{"compound": "(010)-oriented CaRhBi surface", "space_group": "No. 62", "system": "film thickness 9.3 Å", "method": "TM", "remark": "doubtful: it includes the strain energy of another functional's geometry", "surface energy [J/m2]": 0.94}
{"compound": "(100)-oriented InMnF3 surface", "space_group": "No. 12", "system": "film thickness 16.2 Å", "method": "r2SCAN+rVV10", "remark": "not the ground state; doubtful: it includes the strain energy of another functional's geometry", "surface energy [J/m2]": 0.33}
{"compound": "Rh5Cu", "space_group": "P4/mmm", "system": "(110) surface, 7.6 Å film", "method": "PET-OMat-S (machine-learned potential)", "surface energy [J/m2]": 2.28}
{"compound": "(010)-oriented In3BAs2Sb2 surface", "space_group": "No. 8", "system": "film thickness 6.3 Å", "method": "r2SCAN+D4", "remark": "doubtful: it includes the strain energy of another functional's geometry", "surface energy [J/m2]": 0.61}